H₃PO₄-assisted hydrolysis of the Ge-H bond in GeH(SiH₃)₂-H, a SiGe cluster model, in water, 3 additional explicit water molecules, 1 M etchant, direct pathway without adduct formation; LC-ωPBE-D3(BJ)/SMD//B3LYP-D4 (remark: this method missed its lab check); complexation free energy at 25 °C (reactant complex minus separated reactants): 29.8 kJ/mol; Gibbs energy of activation Δ‡G from separated reactants (germanium–oxygen bond formation, germanium–hydrogen bond cleavage and hydrogen transfer, T = 25 °C): 151.8 kJ/mol; ΔG(separated reactants → product complex) at 25 °C: 37.1 kJ/mol
F⁻-mediated splitting of SiF₃-OSi(OH)₃ (SiO₂ model cluster) at its Si–O bond under aqueous conditions, 1 M etchant, 2 more waters treated explicitly, associative channel; LC-ωPBE-D3(BJ)/SMD//B3LYP-D4 (remark: this method missed its lab check); complexation free energy at 25 °C (reactant complex minus separated reactants): 3.0 kJ/mol; free energy of intermediate 1 (adduct) at 25 °C with respect to the separated reactants: -45.4 kJ/mol; ΔG‡(TS2) with respect to the separated reactants for Si–O bond formation at 25 °C: -22.9 kJ/mol; Gibbs free energy of the second intermediate (adduct) relative to the separated reactants at 25 °C: -36.5 kJ/mol; ΔG(TS3, 2 H transfers) vs. separated reactants at 25 °C: -2.4 kJ/mol; G(INT3, adduct) − G(separated reactants) at 25 °C: -13.7 kJ/mol